First-principles data

vdW-DF2 run on ordered Mg0.5Zn0.5S0.625Se0.375 [No. 156], In at the Zn position (site 4 of 4), 1 in 12 (remark: doubtful: it includes the strain energy of another functional's geometry) finished: substitution energy = 1.5 eV
DFT (r2SCAN) run on ordered In0.5Al0.5P0.5Sb0.5 [No. 160], Mg at the In position (next to 4 Sb), 1 in 8 finished: substitution energy = -0.5 eV
PET-OMAD-S (machine-learned potential) run on Ag7Al3 [P-1], Zn substituting for Al (next to 12 Ag), 1 in 9 finished: substitution energy = 0.1 eV
DFT (r2SCAN) run on GaAl5 [No. 187], Cu at the Ga position, 1 in 4 finished: substitution energy = -0.1 eV
mBEEF run on Sc2GeTe4 [C2/m], Pb substituting for Ge, 1 in 5 (remark: doubtful: it includes the strain energy of another functional's geometry) finished: substitution energy = -0.7 eV
HSE06+D3(BJ) run on alpha-GaTe, Cl at the Te position (site 3 of 3), 1 in 18 (remark: doubtful: it includes the strain energy of another functional's geometry) finished: substitution energy = 0.8 eV
DFT (r2SCAN) run on orthorhombic Pt3Si, Al at the Si position, 1 in 8 finished: substitution energy = -0.6 eV
DFT (r2SCAN) run on Ga3Al4P7 [No. 44], In at the Al position (site 1 of 2), 1 in 8 finished: substitution energy = 0.8 eV
DFT (r2SCAN) run on ZrCu2Ga [No. 194], Hf at the Zr position, 1 in 8 finished: substitution energy = 0.2 eV
hybrid DFT (HSE06) run on SrPt3Si2 [No. 194], Au at the Pt position (7-fold site), 1 in 18 finished: substitution energy = 1.4 eV
SevenNet-l3i5 (machine-learned potential) run on Ba4SiCl4 [No. 12], K at the Ba position (next to 4 Cl and 2 Si), 1 in 12 finished: substitution energy = 1.0 eV
DFT-PBEsol run on CrPt4 [No. 12], Au at the Pt position (site 1 of 2), 1 in 24 finished: substitution energy = 0.5 eV
DFT-PBEsol run on Ba5SrMg4 [P4/mmm], Sn substituting for Mg (site 1 of 2), 1 in 16 (remark: doubtful) finished: substitution energy = -1.2 eV
vdW-DF3-opt1 run on In2Si2O7 [Fd-3m], Ir substituting for In, 1 in 8 (remark: doubtful: it includes the strain energy of another functional's geometry) finished: substitution energy = 3.7 eV
BLYP run on galena (PbS), Ni at the Pb position, 1 in 16 (remark: doubtful: it includes the strain energy of another functional's geometry) finished: substitution energy = 1.8 eV
hybrid DFT (HSE06) run on PbCdSe2 [C2/m], In substituting for Pb (site 1 of 2), 1 in 12 (remark: doubtful: it includes the strain energy of another functional's geometry) finished: substitution energy = 0.6 eV
WC run on tetragonal LaVO4 [No. 141], Pd at the vanadium position, 1 in 6 (remark: doubtful: it includes the strain energy of another functional's geometry) finished: substitution energy = 11.0 eV
DFT (r2SCAN) run on Co2ZrSi2 [No. 139], Hf at the Co position, 1 in 10 finished: substitution energy = 2.1 eV
DFT-PBEsol run on CsAg3F6 [No. 1], Hg at the Ag position (site 1 of 3), 1 in 9 finished: substitution energy = -0.6 eV
DFT (LDA) run on V3Al2C [No. 213], B at the C position, 1 in 4 (remark: doubtful: it includes the strain energy of another functional's geometry) finished: substitution energy = 0.6 eV
PET-MAD-S 1.6 (machine-learned potential) run on PtSTe [Pm], Bi substituting for Te (site 1 of 4), 1 in 8 (remark: doubtful: it includes the strain energy of another functional's geometry) finished: substitution energy = 0.1 eV
hybrid DFT (HSE06) run on LaP2 [No. 9], Ba at the La position (site 3 of 4), 1 in 8 (remark: doubtful: it includes the strain energy of another functional's geometry) finished: substitution energy = 2.4 eV
DFT (r2SCAN) run on LaPdCuSn2 [No. 67], Co at the Pd position, 1 in 6 finished: substitution energy = 1.4 eV
SevenNet-0 (machine-learned potential) run on ordered Hf0.5Ti3.5CN [No. 25], F at the N position (next to 2 Hf and 4 Ti), 1 in 6 finished: substitution energy = 1.3 eV